HSE06 predicts that a Sb-on-N substitution (SbN) in GaN (gallium nitride) (charge +2, spin 1, about C1 symmetry, nucleus: Ga with 3 N at 1.91 to 1.92 Å and 1 Sb at 2.44 Å, 2.44 Å from the atom with the most spin) (remark: the ground state is unsure; the isotropic part lacks core polarization) has a principal ⁶⁹Ga hyperfine value (smallest in size) of -34.9 MHz, a principal ⁶⁹Ga hyperfine value (middle in size) of -41.0 MHz and a principal ⁶⁹Ga hyperfine value (largest in size) of -41.2 MHz.
HSE06 predicts that a P-on-O substitution (PO) in β-gallium oxide (charge 0, spin 1/2, on the O site with 3 Ga at a mean 1.91 Å, about Cs symmetry, nucleus: Ga with 3 O at 1.83 to 1.84 Å and 1 P at 2.20 Å, 2.2 Å from the atom with the most spin) (remark: this charge is never the stable one; the isotropic part lacks core polarization) has a principal ⁶⁹Ga hyperfine value (smallest in size) of -46.0 MHz, a principal ⁶⁹Ga hyperfine value (middle in size) of -56.9 MHz and a principal ⁶⁹Ga hyperfine value (largest in size) of -60.6 MHz.